Relaxed structures from a DFT study of Mg on B's site next to interstitial H in BN (F-43m)

They can include metastable forms and reference structures, such as a clean host or a free molecule. Learned potentials proposed many of the starting structures, and made any amorphous part.

A periodic cell (B127HMgN128, charge +1, net moment 1 μB), relaxed in DD-r2SCAN (22.4% exact exchange):
257
Lattice="-7.1836 7.1836 7.1836 7.1836 -7.1836 7.1836 7.1836 7.1836 -7.1836" pbc="T T T"
N 4.495 4.492 -4.493
N 8.079 4.477 -4.477
N 6.283 6.282 -4.484
N 4.486 8.08 -4.487
B 3.603 3.6 -3.6
B 7.181 3.584 -3.584
B 5.386 5.387 -3.587
B 8.975 5.382 -3.584
B 3.59 7.183 -3.588
B 7.178 7.181 -3.584
B 5.386 8.977 -3.587
B 3.59 10.769 -3.589
N 4.49 2.693 -2.694
N 8.08 2.691 -2.69
N 11.668 2.694 -2.691
N 2.728 4.526 -2.698
N 6.284 4.488 -2.691
N 9.873 4.491 -2.693
N 4.497 6.294 -2.692
N 8.079 6.286 -2.693
N 2.692 8.08 -2.693
N 4.491 9.874 -2.695
N 2.697 11.665 -2.696
B 7.184 1.795 -1.794
B 10.765 1.798 -1.797
B 5.389 3.591 -1.795
B 8.974 3.593 -1.794
B 3.605 5.403 -1.798
B 7.18 5.387 -1.794
B 1.795 7.184 -1.795
B 5.39 7.186 -1.794
B 3.592 8.976 -1.795
B 1.799 10.766 -1.798
N 4.498 0.896 -0.897
N 8.081 0.899 -0.898
N 11.664 0.899 -0.899
N 2.703 2.703 -0.899
N 6.286 2.692 -0.898
N 9.872 2.697 -0.895
N 4.494 4.493 -0.898
N 8.079 4.49 -0.898
N 2.694 6.288 -0.898
N 6.286 6.286 -0.898
N 4.49 8.081 -0.898
N 2.695 9.874 -0.899
N 0.899 11.664 -0.897
N 1.079 0.716 -0.716
H 1.645 0.149 -0.142
B 7.186 0.002 -0.002
B 5.396 1.798 0.003
B 8.974 1.796 0.001
B 12.514 1.786 0.037
B 0.008 3.649 0.037
B 3.606 3.603 0.003
B 7.182 3.589 -0.002
B 10.749 3.602 0.007
B 1.801 5.397 0.001
B 5.389 5.387 -0.002
B 8.971 5.393 0
B -0.001 7.188 0.001
B 3.589 7.184 -0.003
B 7.181 7.184 0
B 1.793 8.976 -0.002
B 5.388 8.977 0
B -0.003 10.766 0.003
B 3.599 10.764 -0.001
B 1.803 12.523 0.005
B 1.869 1.856 0.06
B -0.062 14.293 0.06
N 4.499 -0.903 0.902
N 8.081 -0.89 0.89
N 2.736 0.911 0.94
N 6.287 0.898 0.9
N 9.874 0.898 0.899
N 13.459 0.897 0.901
N 0.897 2.703 0.901
N 4.497 2.695 0.902
N 8.08 2.692 0.899
N 11.64 2.707 0.927
N -0.912 4.522 0.927
N 2.695 4.491 0.898
N 6.287 4.483 0.891
N 9.868 4.495 0.903
N 0.897 6.289 0.899
N 4.485 6.282 0.891
N 8.079 6.286 0.897
N -0.898 8.082 0.899
N 2.685 8.081 0.89
N 6.283 8.079 0.896
N 0.896 9.875 0.9
N 4.49 9.875 0.897
N -0.901 11.665 0.902
N 2.698 11.663 0.902
N 0.884 13.426 0.94
B 7.188 -1.785 1.784
B 1.802 -0.007 1.84
B 5.397 0.001 1.802
B 8.976 0.001 1.795
B 12.555 -0.012 1.81
B -0.002 1.797 1.806
B 3.622 1.803 1.824
B 7.184 1.796 1.798
B 10.754 1.787 1.813
B -1.806 3.601 1.816
B 1.806 3.607 1.81
B 5.392 3.591 1.796
B 8.973 3.589 1.798
B 0.008 5.408 1.813
B 3.592 5.389 1.795
B 7.179 5.377 1.783
B -1.794 7.189 1.798
B 1.794 7.186 1.795
B 5.379 7.176 1.783
B -0.001 8.978 1.798
B 3.58 8.974 1.784
B -1.797 10.77 1.796
B 1.794 10.765 1.802
B -0.008 12.54 1.824
N 4.49 -2.695 2.695
N 8.086 -2.663 2.664
N 2.696 -0.902 2.702
N 6.287 -0.896 2.694
N 9.88 -0.891 2.69
N 0.896 0.899 2.698
N 4.502 0.899 2.707
N 8.08 0.897 2.695
N -0.899 2.694 2.692
N 2.696 2.696 2.699
N 6.288 2.694 2.696
N 9.871 2.692 2.699
N -2.698 4.492 2.7
N 0.898 4.492 2.697
N 4.486 4.483 2.691
N 8.081 4.485 2.692
N -0.897 6.291 2.699
N 2.686 6.282 2.69
N 6.279 6.256 2.664
N -2.69 8.081 2.692
N 0.897 8.082 2.695
N 4.457 8.076 2.664
N -0.899 9.874 2.697
N 2.691 9.876 2.694
B 5.386 -1.792 3.588
B 8.986 -1.783 3.583
B 3.596 0.004 3.599
B 7.183 0.001 3.593
B 1.797 1.8 3.6
B 5.395 1.797 3.6
B 8.975 1.792 3.596
B 0.002 3.593 3.596
B 3.592 3.592 3.597
B 7.184 3.589 3.592
B -1.791 5.388 3.595
B 1.795 5.388 3.596
B 5.379 5.376 3.583
B 8.981 5.377 3.581
B -3.582 7.181 3.581
B 0.003 7.187 3.596
B 3.578 7.176 3.583
B 7.149 7.162 3.559
B 5.364 8.947 3.563
B -1.794 8.978 3.592
B 1.794 8.979 3.593
B 3.587 10.776 3.588
N 8.213 -4.352 4.37
N 6.147 7.949 4.37
N 6.284 -2.689 4.492
N 4.487 -0.895 4.491
N 8.081 -0.896 4.49
N -0.897 0.899 4.49
N 2.693 0.9 4.491
N 6.287 0.898 4.494
N 0.896 2.692 4.49
N 4.491 2.694 4.492
N 8.081 2.692 4.491
N -0.895 4.487 4.489
N 2.684 4.481 4.492
N 6.285 4.488 4.49
N -2.687 6.281 4.488
N 0.898 6.286 4.491
N 4.452 6.25 4.485
N 8.081 6.278 4.482
N -4.483 8.081 4.482
N -0.897 8.081 4.491
N 2.691 8.081 4.49
B 9.012 -3.553 5.347
B -5.325 7.119 5.323
B 5.347 7.15 5.347
B 5.343 -3.548 5.373
B 3.572 -1.778 5.382
B 7.18 -1.787 5.387
B 1.79 0.005 5.389
B 5.385 0.005 5.389
B 0 1.795 5.39
B 3.591 1.798 5.39
B 7.184 1.794 5.389
B -1.788 3.583 5.388
B 1.792 3.589 5.39
B 5.387 3.589 5.389
B -3.563 5.358 5.382
B 0.003 5.386 5.389
B 3.576 5.373 5.385
B 7.183 5.377 5.386
B -1.787 7.18 5.386
B 1.794 7.184 5.389
B -3.582 8.979 5.386
Mg 7.197 -5.402 5.45
N 4.456 -2.661 6.299
N 8.08 -2.685 6.285
N 2.685 -0.891 6.286
N 6.281 -0.894 6.289
N 0.896 0.899 6.285
N 4.488 0.899 6.286
N 8.079 0.897 6.285
N -0.895 2.69 6.285
N 2.692 2.693 6.286
N 6.287 2.692 6.285
N -2.681 4.476 6.285
N 0.897 4.489 6.285
N 4.486 4.484 6.286
N -4.449 6.243 6.273
N -0.896 6.284 6.285
N 2.69 6.284 6.285
N 6.276 6.275 6.285
N 6.094 -4.3 6.471
B 5.376 -1.771 7.191
B 3.585 0.007 7.184
B 1.794 1.797 7.184
B 5.389 1.796 7.182
B 0.002 3.59 7.184
B 3.591 3.589 7.181
B -1.786 5.379 7.183
B 1.794 5.389 7.181
B 5.375 5.373 7.187
B -3.545 7.175 7.189
B 3.582 7.178 7.185
N 4.484 -0.89 8.086
N 2.693 0.899 8.08
N 0.899 2.695 8.079
N 4.496 2.692 8.075
N -0.896 4.489 8.08
N 2.697 4.493 8.075
N 4.487 6.284 8.082
B 3.587 -1.793 8.981
B 1.791 0.003 8.978
B -0.002 1.797 8.978
B 3.601 1.799 8.967
B -1.793 3.587 8.98
B 1.802 3.6 8.967
B -3.588 5.383 8.983
B 3.59 5.386 8.979
N 2.723 2.699 9.848
N 2.693 -0.898 9.877
N 0.893 0.902 9.876
N -0.896 2.69 9.877
B 1.816 1.829 10.743
B 0.031 3.615 10.747

A periodic cell (B127HMgN128), relaxed in DD-r2SCAN (22.4% exact exchange):
257
Lattice="-7.1836 7.1836 7.1836 7.1836 -7.1836 7.1836 7.1836 7.1836 -7.1836" pbc="T T T"
N 6.276 8.082 -6.277
N 8.069 6.242 -6.242
B 7.177 5.359 -5.359
N 4.497 4.494 -4.494
N 8.08 4.476 -4.475
N 6.284 6.282 -4.483
N 4.487 8.083 -4.485
B 3.602 3.602 -3.602
B 7.182 3.583 -3.583
B 10.779 3.586 -3.585
B 5.388 5.389 -3.588
B 8.979 5.379 -3.58
B 3.593 7.187 -3.591
B 7.181 7.181 -3.583
B 3.59 10.772 -3.59
N 4.49 2.694 -2.693
N 8.08 2.69 -2.69
N 11.67 2.69 -2.689
N 2.729 4.527 -2.7
N 6.284 4.488 -2.691
N 9.875 4.489 -2.69
N 4.498 6.295 -2.692
N 8.08 6.284 -2.691
N 2.693 8.082 -2.693
N 2.696 11.667 -2.694
B 3.597 1.797 -1.796
B 7.184 1.795 -1.794
B 10.774 1.797 -1.797
B 5.388 3.591 -1.794
B 8.979 3.591 -1.792
B 3.603 5.403 -1.8
B 7.182 5.386 -1.792
B 5.39 7.187 -1.795
B 3.592 8.977 -1.796
B 1.798 10.768 -1.797
N 4.497 0.896 -0.896
N 8.081 0.899 -0.899
N 11.666 0.901 -0.901
N 2.701 2.702 -0.898
N 6.286 2.691 -0.898
N 9.873 2.697 -0.895
N 4.493 4.492 -0.899
N 8.08 4.489 -0.897
N 2.693 6.288 -0.9
N 6.285 6.286 -0.898
N 4.489 8.081 -0.898
N 2.694 9.875 -0.898
N 0.899 11.665 -0.896
N 1.082 0.713 -0.713
H 1.649 0.146 -0.145
B 3.637 -0.007 0.008
B 7.187 0.003 -0.003
B 10.774 0.005 -0.004
B 5.395 1.798 0.004
B 8.979 1.797 0
B 3.6 3.602 0.002
B 7.183 3.588 -0.002
B 10.76 3.603 0.009
B 1.79 5.389 -0.004
B 5.387 5.386 -0.003
B 3.586 7.182 -0.004
B 7.181 7.184 0.001
B 1.792 8.975 -0.003
B 5.388 8.977 0.001
B -0.003 10.768 0.003
B 3.599 10.764 0.001
B 1.802 12.525 0.008
B 14.303 -0.062 0.062
B 1.856 1.859 0.062
N 4.5 -0.904 0.904
N 8.082 -0.889 0.889
N 11.673 -0.897 0.897
N 2.736 0.91 0.942
N 6.287 0.898 0.9
N 9.874 0.9 0.899
N 0.896 2.702 0.907
N 4.495 2.694 0.902
N 8.08 2.693 0.899
N 11.635 2.701 0.935
N -0.906 4.527 0.935
N 2.692 4.489 0.897
N 6.286 4.48 0.889
N 9.867 4.496 0.904
N 0.895 6.288 0.899
N 4.483 6.28 0.889
N 8.078 6.286 0.896
N -0.898 8.082 0.899
N 2.683 8.08 0.889
N 6.282 8.079 0.895
N 0.896 9.875 0.9
N 4.489 9.874 0.897
N -0.9 11.667 0.902
N 2.699 11.662 0.904
B 3.598 -1.804 1.804
B 7.19 -1.784 1.785
B 10.776 -1.792 1.793
B 1.802 -0.007 1.843
B 5.398 0 1.805
B 8.98 0.005 1.792
B 12.561 -0.001 1.805
B -0.002 1.797 1.802
B 3.619 1.801 1.825
B 7.186 1.796 1.798
B 10.759 1.801 1.809
B -1.807 3.602 1.808
B 1.796 3.602 1.805
B 5.39 3.591 1.795
B 8.975 3.591 1.799
B -0.006 5.403 1.809
B 3.587 5.386 1.793
B 7.178 5.375 1.781
B -1.796 7.187 1.799
B 1.79 7.182 1.792
B 5.376 7.175 1.782
B -0.002 8.977 1.798
B 3.579 8.972 1.785
B -1.796 10.772 1.795
B 1.795 10.764 1.805
N 4.492 -2.697 2.697
N 8.088 -2.66 2.661
N 2.699 -0.904 2.705
N 6.288 -0.896 2.695
N 9.882 -0.888 2.688
N 0.899 0.896 2.702
N 4.503 0.898 2.708
N 8.081 0.899 2.695
N -0.899 2.694 2.695
N 2.696 2.694 2.701
N 6.287 2.694 2.697
N 9.867 2.693 2.704
N -2.699 4.494 2.703
N 0.896 4.492 2.699
N 4.484 4.481 2.69
N 8.079 4.486 2.692
N 6.278 6.249 2.657
N -0.898 6.295 2.704
N 2.683 6.28 2.688
N -2.691 8.083 2.692
N 0.896 8.081 2.695
N 4.455 8.074 2.661
N -0.899 9.875 2.697
N 2.691 9.874 2.695
B 7.216 -3.569 3.569
B 5.393 -1.8 3.598
B 8.987 -1.782 3.581
B 3.599 0 3.604
B 7.186 0 3.593
B -1.796 1.795 3.593
B 1.798 1.798 3.6
B 5.395 1.796 3.601
B 8.976 1.795 3.596
B 0 3.591 3.593
B 3.59 3.591 3.596
B 7.184 3.591 3.593
B -1.793 5.389 3.594
B 1.791 5.386 3.593
B 5.376 5.376 3.582
B 8.98 5.379 3.583
B 0 7.187 3.596
B 3.576 7.175 3.581
B 7.141 7.16 3.554
B 5.364 8.946 3.569
B -1.796 8.979 3.593
B 1.795 8.977 3.593
N 8.227 -4.353 4.354
N 6.148 7.936 4.354
N 6.289 -2.692 4.494
N 4.489 -0.896 4.494
N 8.083 -0.894 4.488
N -0.897 0.899 4.492
N 2.694 0.899 4.493
N 6.288 0.899 4.494
N -2.693 2.691 4.49
N 0.896 2.691 4.492
N 4.491 2.694 4.493
N 8.08 2.693 4.493
N -0.896 4.487 4.49
N 2.683 4.48 4.491
N 6.285 4.489 4.49
N 4.451 6.249 4.483
N -2.688 6.282 4.49
N 0.897 6.286 4.491
N 8.08 6.278 4.482
N -4.483 8.082 4.482
N -0.898 8.082 4.493
N 2.689 8.079 4.488
B 9.003 -3.553 5.346
B 5.348 7.16 5.346
Mg 7.211 -5.416 5.416
B 5.364 -3.569 5.422
B 3.579 -1.784 5.396
B 7.181 -1.795 5.387
B 1.792 0.003 5.393
B 5.388 0 5.391
B 8.978 0 5.387
B 0 1.795 5.39
B 3.592 1.796 5.391
B 7.184 1.794 5.389
B -1.788 3.583 5.388
B 1.792 3.588 5.389
B 5.387 3.591 5.389
B -3.564 5.359 5.383
B 0.002 5.386 5.388
B 3.576 5.375 5.383
B 7.182 5.382 5.388
B -1.789 7.181 5.386
B 1.795 7.184 5.387
N 4.455 -2.66 6.293
N 8.077 -2.687 6.283
N 2.683 -0.889 6.287
N 6.282 -0.894 6.289
N 0.895 0.899 6.286
N 4.489 0.899 6.287
N 8.079 0.898 6.285
N -0.895 2.69 6.286
N 2.693 2.693 6.286
N 6.287 2.693 6.285
N -2.681 4.476 6.286
N 0.897 4.489 6.285
N 4.487 4.486 6.285
N -4.447 6.242 6.274
N -0.896 6.284 6.286
N 2.691 6.286 6.284
N 6.276 6.277 6.286
N 6.148 -4.353 6.432
B 5.348 -5.346 7.208
B 7.141 -3.553 7.208
B 1.79 -1.791 7.186
B 5.376 -1.782 7.193
B 3.586 0.005 7.186
B 7.181 0 7.184
B 1.794 1.797 7.185
B 5.39 1.795 7.181
B 0.002 3.591 7.184
B 3.593 3.591 7.18
B -1.786 5.379 7.185
B 1.796 5.392 7.179
B 5.377 5.379 7.186
N 4.483 -0.888 8.088
N 2.693 0.9 8.08
N 0.899 2.697 8.078
N 4.498 2.693 8.073
N -0.895 4.489 8.08
N 2.699 4.496 8.072
B 3.587 -1.792 8.982
B 1.79 0.005 8.979
B -0.003 1.797 8.979
B 3.603 1.801 8.965
B -1.791 3.586 8.984
B 1.804 3.603 8.966
N 2.729 2.701 9.84
N 2.692 -0.897 9.878
N 0.893 0.901 9.872
N -0.895 2.69 9.876
B 1.819 1.838 10.737
B 3.6 -0.001 10.766
B 1.856 -0.062 12.509

A periodic cell (B127HMgN128, charge -2), relaxed in DD-r2SCAN (22.4% exact exchange):
257
Lattice="-7.1836 7.1836 7.1836 7.1836 -7.1836 7.1836 7.1836 7.1836 -7.1836" pbc="T T T"
N 6.29 6.292 -4.484
N 8.091 4.444 -4.445
B 3.603 3.604 -3.6
B 7.191 3.577 -3.577
B 10.785 3.58 -3.581
B 5.396 5.397 -3.599
B 8.993 5.369 -3.57
B 3.576 7.192 -3.577
B 5.368 8.994 -3.57
N 8.082 2.68 -2.681
N 6.293 4.492 -2.694
N 9.886 4.475 -2.676
N 4.491 6.294 -2.694
N 8.086 6.278 -2.682
N 6.276 8.087 -2.682
N 4.474 9.887 -2.676
B 3.587 1.835 -1.795
B 7.182 1.792 -1.791
B 1.834 3.588 -1.795
B 5.391 3.601 -1.804
B 8.981 3.583 -1.787
B 3.6 5.392 -1.804
B 7.186 5.387 -1.796
B 1.791 7.183 -1.791
B 5.386 7.187 -1.796
B 3.582 8.982 -1.787
N 2.771 2.772 -0.967
N 4.495 0.904 -0.902
N 8.08 0.895 -0.894
N 6.287 2.694 -0.899
N 9.874 2.692 -0.893
N 0.902 4.496 -0.902
N 4.512 4.513 -0.904
N 8.081 4.487 -0.895
N 2.693 6.288 -0.899
N 6.29 6.291 -0.898
N 0.894 8.081 -0.894
N 4.486 8.082 -0.895
N 2.69 9.875 -0.893
B 3.598 0.005 0.004
B 7.181 0 0.001
B 5.379 1.796 -0.004
B 8.978 1.795 0.003
B 12.539 1.823 0.04
B 0.004 3.599 0.004
B 3.583 3.584 -0.04
B 7.179 3.59 -0.002
B 1.795 5.38 -0.004
B 5.39 5.391 -0.009
B 8.973 5.391 0.003
B -0.001 7.182 0.001
B 3.588 7.181 -0.002
B 7.182 7.183 -0.001
B 1.794 8.98 0.003
B 5.39 8.974 0.003
B 1.821 12.54 0.04
B 1.548 1.549 0.205
N 8.081 -0.895 0.895
H 0.889 0.89 0.867
N 2.758 0.859 0.935
N 6.286 0.893 0.897
N 9.872 0.902 0.9
N 4.492 2.693 0.89
N 8.078 2.692 0.897
N 11.627 2.738 0.908
N 0.858 2.759 0.935
N 2.692 4.493 0.89
N 6.284 4.489 0.894
N 9.863 4.502 0.9
N 0.892 6.287 0.897
N 4.487 6.286 0.894
N 8.077 6.287 0.897
N -0.897 8.082 0.895
N 2.691 8.079 0.897
N 6.286 8.078 0.897
N 0.901 9.874 0.9
N 4.5 9.864 0.9
N 2.737 11.628 0.908
N 13.286 1.047 1.05
N 1.046 13.287 1.05
B 3.609 -1.813 1.812
B 7.187 -1.794 1.793
B 10.78 -1.789 1.788
B 1.831 -0.053 1.833
B 5.388 -0.006 1.799
B 8.98 0.003 1.795
B 12.536 0.041 1.823
B -0.054 1.832 1.833
B 3.597 1.786 1.786
B 7.178 1.789 1.791
B 10.759 1.809 1.809
B 1.785 3.598 1.786
B 5.378 3.582 1.781
B 8.97 3.596 1.797
B -0.007 5.389 1.799
B 3.581 5.379 1.781
B 7.177 5.385 1.793
B 1.788 7.18 1.791
B 5.384 7.178 1.793
B 0.002 8.981 1.795
B 3.595 8.971 1.797
B 1.808 10.76 1.809
B 0.04 12.537 1.823
N 2.735 -0.926 2.749
N 6.29 -0.901 2.697
N 9.875 -0.89 2.689
N 0.894 0.896 2.746
N 4.5 0.89 2.704
N 8.079 0.897 2.694
N 11.626 0.908 2.739
N -0.927 2.736 2.749
N 2.686 2.688 2.689
N 6.282 2.679 2.681
N 9.862 2.703 2.703
N 0.889 4.501 2.704
N 4.478 4.479 2.678
N 8.075 4.486 2.688
N -0.902 6.291 2.697
N 2.678 6.283 2.681
N 6.277 6.279 2.684
N 0.896 8.08 2.694
N 4.485 8.076 2.688
N -0.891 9.876 2.689
N 2.701 9.863 2.703
B 7.197 -3.58 3.58
B 5.397 -1.803 3.601
B 8.987 -1.789 3.584
B 0.001 0.002 3.601
B 3.607 -0.013 3.609
B 7.185 -0.003 3.594
B 1.788 1.789 3.597
B 5.385 1.785 3.588
B 8.971 1.797 3.598
B -0.014 3.608 3.609
B 3.578 3.58 3.579
B 7.172 3.574 3.574
B 10.763 3.602 3.603
B -1.804 5.398 3.601
B 1.784 5.387 3.588
B 5.371 5.372 3.571
B 8.968 5.392 3.592
B -3.581 7.198 3.58
B -0.004 7.186 3.594
B 3.573 7.173 3.574
B 7.179 7.181 3.59
B -1.79 8.988 3.584
B 1.796 8.972 3.598
B 5.391 8.97 3.592
N 6.273 4.445 4.445
N 4.444 6.274 4.445
N 6.291 -2.694 4.491
N 9.888 -2.668 4.465
N 4.504 -0.903 4.506
N 8.082 -0.896 4.489
N 2.698 0.892 4.499
N 6.287 0.895 4.493
N 9.863 0.9 4.503
N 0.891 2.699 4.499
N 4.48 2.68 4.482
N 8.075 2.69 4.489
N -0.905 4.505 4.506
N 2.679 4.481 4.482
N 9.868 4.495 4.495
N -2.695 6.292 4.491
N 0.893 6.288 4.493
N 8.073 6.279 4.472
N -0.897 8.083 4.489
N 2.689 8.076 4.489
N 6.278 8.075 4.472
N -2.669 9.889 4.465
N 4.494 9.87 4.495
B 5.398 -3.6 5.398
B 3.599 -1.802 5.397
B 7.192 -1.802 5.391
B 1.796 -0.004 5.389
B 5.394 -0.005 5.395
B -0.005 1.797 5.389
B 3.586 1.787 5.386
B 7.18 1.794 5.389
B -1.803 3.6 5.397
B 1.786 3.587 5.386
B 5.373 3.575 5.373
B 8.97 3.596 5.393
B -3.601 5.399 5.398
B -0.006 5.395 5.395
B 3.573 5.374 5.373
B 7.143 5.357 5.352
B 5.356 7.144 5.352
B -1.803 7.193 5.391
B 1.793 7.182 5.389
B 3.595 8.971 5.393
N 6.121 6.122 6.12
N 6.29 -4.486 6.291
N 4.489 -2.693 6.292
N 2.694 -0.9 6.29
N 6.288 -0.898 6.29
N 0.895 0.896 6.287
N 4.49 0.895 6.288
N -0.901 2.695 6.29
N 2.68 2.682 6.285
N 6.281 2.689 6.281
N 4.445 4.447 6.275
N -2.694 4.49 6.292
N 0.894 4.491 6.288
N 8.075 4.482 6.285
N -4.487 6.291 6.291
N -0.9 6.289 6.29
N 2.687 6.282 6.281
N 4.481 8.076 6.285
B 5.355 5.356 7.141
B 3.576 -3.577 7.193
B 5.385 -1.795 7.19
B 3.59 0 7.185
B 1.79 1.791 7.182
B 5.387 1.796 7.182
B -3.578 3.577 7.193
B -0.001 3.591 7.185
B 3.575 3.576 7.175
B 7.182 3.594 7.182
B -1.796 5.387 7.19
B 1.795 5.388 7.182
B 3.593 7.183 7.182
Mg 7.154 7.155 7.169
N 6.272 -2.681 8.089
N 4.486 -0.894 8.083
N 2.692 0.898 8.08
N 0.897 2.693 8.08
N 4.488 2.691 8.076
N -0.895 4.487 8.083
N 2.69 4.49 8.076
N 6.286 4.482 8.075
N -2.682 6.273 8.089
N 4.481 6.287 8.075
B 5.37 -3.574 8.996
B 3.582 -1.787 8.984
B 1.793 0.002 8.981
B 5.389 0.004 8.977
B 0.001 1.794 8.981
B 3.596 1.8 8.974
B -1.788 3.583 8.984
B 1.799 3.597 8.974
B 5.393 3.597 8.971
N 4.475 -2.678 9.889
N 2.691 -0.894 9.874
N 0.898 0.899 9.87
N 4.501 0.901 9.863
N -0.895 2.692 9.874
N 2.702 2.704 9.862
N -2.679 4.476 9.889
N 0.9 4.502 9.863
N 4.497 4.499 9.866
B 1.808 1.809 10.765
N 2.735 0.908 11.626
N 0.907 2.736 11.626
B 1.818 0.043 12.532
B 0.042 1.819 12.532
N 1.019 1.02 13.259
